{"compound": "Y2NiMnO6", "space_group": "P21/c", "method": "r²SCAN+U", "c_V(298 K) [J/(g K)]": 0.495}
{"compound": "GaSCl", "space_group": "Pmn2_1", "method": "r²SCAN+rVV10", "c_V(298 K) [J/(g K)]": 0.488}
{"compound": "InB5O8(OH)2", "space_group": "C2", "method": "r2SCAN meta-GGA", "c_V(298 K) [J/(g K)]": 0.629}
{"compound": "Ti3O3N2", "space_group": "Cm", "method": "r2SCAN meta-GGA", "c_V(298 K) [J/(g K)]": 0.654}
{"compound": "alpha-MoO3", "method": "r²SCAN+rVV10", "c_V(298 K) [J/(g K)]": 0.498}
{"compound": "half-Heusler TiPtGe", "method": "r2SCAN meta-GGA", "c_V(298 K) [J/(g K)]": 0.219}
{"compound": "14H-SiC", "space_group": "P3m1", "method": "r2SCAN meta-GGA", "c_V(298 K) [J/(g K)]": 0.660}
{"compound": "CuFeO(PO4)", "space_group": "Pnma", "method": "r²SCAN+U", "c_V(298 K) [J/(g K)]": 0.597}